{"formula": "MgLiH₃", "sg": "R3̄, #148", "xc": "r²SCAN", "remark": "doubtful", "harmonic average of the effective mass of holes over crystal directions [m0]": 1.200}
{"formula": "Tl2ZnF4", "sg": "I4/mmm", "xc": "r²SCAN", "harmonic average of the effective mass of holes over crystal directions [m0]": 1.631}
{"formula": "TiHfCdO₅", "sg": "Cmc2₁, #36", "xc": "WC", "remark": "doubtful", "harmonic average of the effective mass of holes over crystal directions [m0]": 4.610}
{"formula": "Ga₂TeSe", "sg": "C2/m, #12", "case": "sheet, 2 layers thick", "xc": "rVV10", "harmonic average of the effective mass of holes over crystal directions [m0]": 1.426}
{"formula": "WU₃N₈", "sg": "Pm3̄m, #221", "xc": "TM", "remark": "doubtful", "harmonic average of the effective mass of holes over crystal directions [m0]": 1.472}
{"formula": "Zn₂SeTe", "sg": "Cm, #8", "xc": "GGA-PBEsol", "harmonic average of the effective mass of holes over crystal directions [m0]": 0.196, "isotropic shear modulus μ (Hill approximation) [GPa]": 26.21, "polycrystalline Young's modulus (Hill) [GPa]": 68.14, "Voigt-Reuss-Hill Poisson ratio ν_VRH": 0.300, "polycrystalline P-wave velocity [km s⁻¹]": 4.049}
{"formula": "Ac₄O₄BrCl₃", "sg": "I4mm, #107", "xc": "r²SCAN", "remark": "doubtful", "harmonic average of the effective mass of holes over crystal directions [m0]": 1.694}
{"formula": "ZnCsAs", "sg": "C2/m, #12", "xc": "LDA+U", "remark": "doubtful", "harmonic average of the effective mass of holes over crystal directions [m0]": 0.300}
{"formula": "MnYCsBr₆", "sg": "P312, #149", "xc": "EV93", "remark": "doubtful", "harmonic average of the effective mass of holes over crystal directions [m0]": 4.757}
{"formula": "Ga₂ZnCu₂Se₃S₂", "sg": "Cm, #8", "xc": "r²SCAN", "harmonic average of the effective mass of holes over crystal directions [m0]": 0.387, "median energy of optical excitations [eV]": 5.113, "mixing energy relative to Cu₂ZnGa₂S₅ and Cu₂ZnGa₂Se₅ in the Cm structure [meV per atom]": -0.691}
{"formula": "Al₅P₄Sb", "sg": "I4̄, #82", "xc": "r²SCAN", "harmonic average of the effective mass of holes over crystal directions [m0]": 0.353}
{"formula": "CsRb2Au3As2", "sg": "R-3m", "xc": "OFR2", "harmonic average of the effective mass of holes over crystal directions [m0]": 0.619}
{"formula": "Zn₂SrRb₂Se₃S", "sg": "Cm, #8", "xc": "LDA", "harmonic average of the effective mass of holes over crystal directions [m0]": 0.758}
{"formula": "Zr₃HfS₈", "sg": "Cm, #8", "xc": "r2SCAN+D3(BJ)", "harmonic average of the effective mass of holes over crystal directions [m0]": 0.826, "mixing energy relative to ZrS₂ and HfS₂ in the P63mc structure [meV per atom]": 0.787}
{"formula": "CaSrNH", "sg": "Imma, #74", "xc": "GGA-PBEsol", "remark": "doubtful", "harmonic average of the effective mass of holes over crystal directions [m0]": 3.013}
{"formula": "ZrSrAs₂O₈", "sg": "C2/m, #12", "xc": "r²SCAN", "remark": "doubtful", "harmonic average of the effective mass of holes over crystal directions [m0]": 4.569}
{"formula": "SrCdAsI", "sg": "R-3m", "xc": "rVV10", "harmonic average of the effective mass of holes over crystal directions [m0]": 0.264, "isotropic shear modulus μ (Hill approximation) [GPa]": 13.72, "polycrystalline Young's modulus (Hill) [GPa]": 35.09, "elastic stiffness c11 [GPa]": 56.79, "elastic stiffness c12 [GPa]": 19.49}
{"formula": "In2S3", "sg": "Pbam", "xc": "r2SCAN+D3(BJ)", "harmonic average of the effective mass of holes over crystal directions [m0]": 0.807}
{"formula": "Zn₃SSe₂", "sg": "Cc, #9", "xc": "GLLB-SC", "harmonic average of the effective mass of holes over crystal directions [m0]": 0.315}
{"formula": "InTe", "sg": "R3̄m, #166", "case": "sheet, 2 layers thick", "xc": "rVV10", "harmonic average of the effective mass of holes over crystal directions [m0]": 1.136}
{"formula": "Zn4P2BrCl", "sg": "I-4", "xc": "HSE", "harmonic average of the effective mass of holes over crystal directions [m0]": 0.814, "mixing energy relative to Zn₂PBr and Zn₂PCl in the I4̄2d structure [meV per atom]": 2.687}
{"formula": "Ir4Sb4TeS3", "sg": "R3", "xc": "GGA-PBEsol", "harmonic average of the effective mass of holes over crystal directions [m0]": 0.414, "mixing energy relative to IrSbTe and IrSbS in the P213 structure [meV per atom]": 53.84}
{"formula": "TiRbKBrCl₅", "sg": "Imm2, #44", "xc": "r²SCAN", "remark": "doubtful", "harmonic average of the effective mass of holes over crystal directions [m0]": 1.231}
{"formula": "Ga₂Cs₂AsPO", "sg": "Cm, #8", "xc": "GGA-PBEsol", "remark": "doubtful", "harmonic average of the effective mass of holes over crystal directions [m0]": 0.507}